At the DFT (PBE) level, Nb2AlGa5 (Cmmm) shows a mixing energy relative to NbGa3 and NbAl3 in the I4/mmm structure of 12.76 meV/atom.